Computed values

NbO8Ti2V in No. 47, biaxial ε_∥ = +2%, (100) plane | LDA | density of states within about 0.4 eV of the Fermi energy: 0.430 states/eV per atom | spin polarization ratio near the Fermi energy: 50.55 % | largest local magnetic moment (spin contribution): 0.953 Bohr magnetons
TiTaWVC2 in Pm, +2.25% uniaxial strain along [100], other dimensions held | r²SCAN | density of states within about 0.4 eV of the Fermi energy: 0.416 states/eV per atom | strain energy: 8.871 meV per atom | uniaxial stress (tension positive): 10.08 GPa
O4TiV in No. 109, biaxial ε_∥ = +1.5%, (001) plane | GGA-PBEsol | density of states within about 0.4 eV of the Fermi energy: 0.354 states/eV per atom | spin polarization ratio near the Fermi energy: 78.89 % | largest local magnetic moment (spin contribution): 0.933 Bohr magnetons | strain energy: 5.047 meV per atom | mean biaxial stress (tension positive): 5.565 GPa
Mo3ReS5Te3 in No. 156 | GGA-PBE | density of states within about 0.4 eV of the Fermi energy: 0.258 states/eV per atom